Q: What does DFT (LDA) give for the (11-20) face of Ga2AsBi (R3m) (d_slab = 8.4 Å)?
A: The surface energy is 0.50 J/m^2.